According to r²SCAN, BMoTa [P4/mbm] has a bulk modulus of 276 GPa.